Crystal & Symmetry & System & Method & Remark & Result \\
\hline
amorphous indium gallium zinc oxide with an atomic ratio of In:Ga:Zn = 3:1:2 & - & Ga atom (bonded to 5 O; 3.14 Å from the defect) at interstitial H (charge -1; as H on metal; nearest metals Zn at 1.6 Å, Zn at 1.7 Å, Ga at 3.1 Å, In at 3.3 Å and In at 3.3 Å) & LAK on r2SCAN geometries & such values missed their lab check; a learned potential made the glass; usually not the lowest form at this charge & quadrupole coupling C_Q of ⁷¹Ga -22.9 MHz \\
clean (110) surface of tungsten & - & one impact of a neutral 5 eV H atom, incident along the normal, aimed at a point 0.1 Å from the highest W atom, on a line that passes 0.10 Å from W at the top and 1.48 Å from W 2.1 Å below the top, slab at 0 K, at the moment of the greatest force on the projectile & r²SCAN & not checked against measurements; one trajectory, not a mean; leaves out the loss to the electrons, which may be larger & potential energy (relative to the slab at rest and the projectile far away) 5.02 eV \\
the gas-phase reaction Al(dmap)I2 → Al(CH3N(CH2)CH3)I2 + CH3CHO & - & dmap: 1-dimethylamino-2-propoxide & PBE0-D3(BJ) & not checked against measurements & reaction enthalpy at 298 K 269.0 kJ/mol; reaction entropy at 298 K and 1 bar 205 J/(mol K) \\
neutral Br atom interacting with a second neutral Br atom in vacuum & - & lowest electronic state found, head-on collision, by centre-of-mass energy & scalar-relativistic ωB97M-V & not checked against measurements & distance of closest approach (at 1 eV) 1.845 Å; distance of closest approach (at 3 eV) 1.760 Å; distance of closest approach (at 10 eV) 1.596 Å; distance of closest approach (at 30 eV) 1.383 Å; distance of closest approach (at 100 eV) 1.106 Å; distance of closest approach (at 300 eV) 0.845 Å \\
AlN (wurtzite), Y content 16.7% of cation sites & - & (0001) film at +2% biaxial strain, one quasi-random Al40Y8N48 cell, single domain & PBEsol & not checked against measurements & elastic constant C11 278 GPa; elastic constant C12 117 GPa; elastic constant C13 111 GPa; elastic constant C33 231 GPa; elastic constant C44 99 GPa \\
monoclinic HfO2(-111) chlorinated to 2.3 Cl/nm² at terminal sites and 6.9 Cl/nm² at bridging sites & - & reaction Cl* + BuSH → SBu* + HCl (BuSH = butanethiol), 1.31 nm² cell, gas at 10 Pa & transition-state theory on r2SCAN+rVV10 & not checked against measurements; includes the strain of a crowded layer & Arrhenius activation energy of desorption of the gaseous product (250 °C) 0.30 eV; log10 of the prefactor of desorption of the gaseous product in s⁻¹ (250 °C) 14.7; log10 of the rate constant of desorption of the gaseous product in s⁻¹ (250 °C) 11.9 \\
dissociation step *Co(CH2CHCH2)(CO)3 → *Co(CO)3 + *CH2CHCH2 on the (100) facet of CoSi terminated by both Co and Si & - & - & optB88-vdW//rev-vdW-DF2 & the same calculation in rev-vdW-DF2 missed its lab check & activation barrier from the adsorbed reactant 1.11 eV; energy of the transition state relative to the gas-phase reactant -0.83 eV \\
wurtzite AlN co-doped with Ca (8.33% of cation sites) and Ti (8.33% of cation sites) & - & (0001) film at +2% biaxial strain, one quasi-random Al40Ca4Ti4N48 cell & PBEsol & the same calculation in r2SCAN+rVV10 missed its lab check & optical permittivity perpendicular to c 5.20; optical permittivity along c 5.54 \\
reaction Ti(C6H6)2* → Ti(C6H6)* + C6H6* on Si-terminated C54-TiSi2(111) precovered with 17.6 Si per nm² & - & 1.82 nm² cell & optB88-vdW//rev-vdW-DF2 & the same calculation in rev-vdW-DF2 missed its lab check on clean surfaces' barriers; the layer is metastable; DFT didn't follow the whole path; the clean surface's cell may differ in width; the clean surface's value is doubtful & energy of the transition state less that on the clean surface, both relative to the gas -0.09 eV \\
the gas-phase protolysis Pt(MeCp)(CH3)3 + HI → Pt(MeCp)(CH3)2I + CH4 & - & - & PBE0-D3(BJ)//ωB97X-D3(BJ) & the same calculation in ωB97M-V missed its lab check on activation energies & transition-state enthalpy at 298 K (relative to the separated reactants, singlet path, step 2 of 2) 63.4 kJ/mol \\
amorphous SiO2 bearing 4.1 OH groups per square nanometer & - & O atom (in a molecule with no bond to the surface; bonded to H and P; donating an H bond to O) of intact adsorbed BuPO3H2, coverage 0.69 per nm² & r2SCAN ΔSCF on r2SCAN+rVV10 geometries & its lab check passed, but had no case like this; one small patch, and a learned potential made the glass; the surface is metastable, as it has a lower form & core-level O 1s binding energy (from the vacuum level of the adsorbate-free surface, calibrated to one measured line) 538.83 eV; core-level O 1s binding-energy shift (relative to the substrate's own line) 0.63 eV; initial-state part of the O 1s shift (relative to the substrate's own line) 0.27 eV; final-state (screening) part of the O 1s shift (relative to the substrate's own line) 0.36 eV \\
two-atom system of uncharged Ne and Ir in free space & - & lowest electronic state found, classical scattering by the repulsive part of the potential, by centre-of-mass energy & scalar-relativistic PBE0 & not checked against measurements & momentum-transfer cross section (at 100 eV) 3.37 Å²; momentum-transfer cross section (at 300 eV) 2.04 Å²; momentum-transfer cross section (at 1000 eV) 1.07 Å²; momentum-transfer cross section (at 3000 eV) 0.532 Å² \\
O at an interstitial site in amorphous In-Ga-Zn oxide (In:Ga:Zn = 4:1:1 at. ratio) & - & at a site where it rests at charge 0 as a peroxide ion, with O bonded to Zn at 2.08 Å, In at 2.16 Å, and O bonded to In at 2.18 Å, In at 2.31 Å, Zn at 2.36 Å & r²SCAN & a learned potential made the glass; not checked against measurements, and a related check on crystals missed; the RPA puts such levels lower in energy; one site in one model & transition level below conduction band (0/-2) 0.38 eV \\
the reaction Al(CH3CH(CH2)CH3)3* + TiCl4* → Al(CH3CH(CH2)CH3)3Cl* + TiCl3* on Al-terminated Al3Ti(110) & - & - & optB88-vdW//rev-vdW-DF2 & this method puts whole depositions too far uphill & reaction energy (each species adsorbed separately) 0.20 eV \\
two-atom system of uncharged I and Tl in free space & - & lowest electronic state found, positive if the Tl end is positive & scalar-relativistic r2SCAN & - & dipole moment (0.9 Å apart) -0.04 D; dipole moment (1 Å apart) -1.56 D; dipole moment (1.1 Å apart) -2.26 D; dipole moment (1.2 Å apart) -2.45 D; dipole moment (1.3 Å apart) -2.41 D; dipole moment (1.4 Å apart) -2.31 D \\
splitting of a free As(O)H2 molecule into neutral AsH2 and O fragments & - & - & CCSD(T)//ωB97X-D3(BJ) & not checked against measurements & bond dissociation energy at 0 K 3.28 eV \\
amorphous indium-zinc oxide (2:1 In:Zn) & - & Zn atom (neighbours O at 1.93, 2.01, 2.03, 2.11 and 2.38 Å; H at 1.89 Å; nearest metal Zn at 2.76 Å; 1.89 Å from the defect) at interstitial H (charge 0; as H on metal; nearest metals Zn at 1.8 Å, Zn at 1.9 Å, Zn at 2.4 Å, In at 2.6 Å and In at 2.9 Å) & HSE06 on r2SCAN geometries & a learned potential made the glass; the structure isn't a minimum in HSE06; the isotropic part lacks core polarization; this form is never the stable one in HSE06 & isotropic ⁶⁷Zn hyperfine coupling -32.1 MHz; principal ⁶⁷Zn hyperfine value (smallest in size) -22.3 MHz; principal ⁶⁷Zn hyperfine value (middle in size) -32.1 MHz; principal ⁶⁷Zn hyperfine value (largest in size) -42.0 MHz \\
O⁻ production by DEA to gas-phase VOF2 with VF2 as the neutral fragment & - & - & PBE0-D3(BJ)//ωB97X-D3(BJ) & not checked against measurements & thermochemical threshold energy at 0 K 4.17 eV \\
InGaZnO4 & P2/m & Co on Ga's site, Ga and Zn ordered in rows, charge 0, spin 2, about Cs symmetry, nucleus: O with 1 Ga at 1.88 Å, 2 Zn at 1.97 Å and 1 Co at 2.16 Å, 2.16 Å from the atom with the most spin & r2SCAN on HSE06 geometries & in a test radical the isotropic part was over 25% off the all-electron value & isotropic ¹⁷O hyperfine coupling a -10.3 MHz; axial ¹⁷O hyperfine coupling b (A∥ = a + 2b) -3.94 MHz \\
the reaction Cu(CF3C(O)CC(CF3)O)(hfac)* → Cu(hfac)* + CF3C(O)CC(CF3)O* on Cu(111) & - & hfac: hexafluoroacetylacetonate & RPBE//rev-vdW-DF2 & the saddle has no imaginary mode on a rigid slab; the top lies below the separated reactants or products & activation barrier from the adsorbed reactant -0.14 eV \\
Ti2N & P42/mnm & O trapped at a vacancy of N, O next to 6 Ti & PBEsol on rescaled r2SCAN geometries & not checked against measurements & binding energy of interstitial O to the vacancy (positive if they attract, without zero-point energy) 1.86 eV; binding energy of interstitial O to the vacancy (positive if they attract, with zero-point energy from r2SCAN) 1.85 eV \\
dissociation step CH2C(C)CH2(ad) → CH2CC(ad) + CH2(ad) on β-Mo2N(001) with mixed Mo/N termination & - & - & harmonic transition-state theory on r2SCAN+rVV10//rev-vdW-DF2 & the same calculation in rev-vdW-DF2 missed its lab check on barriers; the program warned about an electronic state & log10 of the forward rate constant in s⁻¹ (200 °C) -3.1; log10 of the forward rate constant in s⁻¹ (300 °C) -0.2; log10 of the forward rate constant in s⁻¹ (400 °C) 1.9; log10 of the backward rate constant in s⁻¹ (300 °C, per site at unit coverages) 0.6 \\
bare TiN(100) & - & surface N atom (bonded to 5 Ti, and to Si of the adsorbate; level with the adsorbate-free surface's top heavy atom; one of 2 alike) beside reacted trisilylamine (rearranged), coverage 0.86 per nm² & RPBE ΔSCF on r2SCAN+rVV10 geometries & its lab check passed, but had no case like this; other products may be lower & core-level N 1s binding energy (from the Fermi level, calibrated to one measured line) 397.10 eV; core-level N 1s binding-energy shift (relative to the substrate's own line) -0.12 eV \\
unimolecular gas-phase decomposition of the rearranged FeO2 monocation to FeO⁺ + O & - & - & ωB97M-V//ωB97X-D3(BJ) & not checked against measurements; unsure, as CCSD(T) disagrees; spin-contaminated; lacks the spin-orbit correction & dissociation energy at 0 K 3.13 eV \\